First-principles data

an O vacancy in amorphous InGaZnO4 of low density (5.24 g/cm³), 168-atom sample no. 1, Fermi level at the conduction band minimum, against ½O2
functional: DFT-HSE06
remark: a learned potential made the glass; not checked against measurements
formation energy E^f[X^q] of the lowest-energy site, q = +2: 2.77 eV
formation energy E^f[X^q] of the lowest-energy site, q = 0: 2.38 eV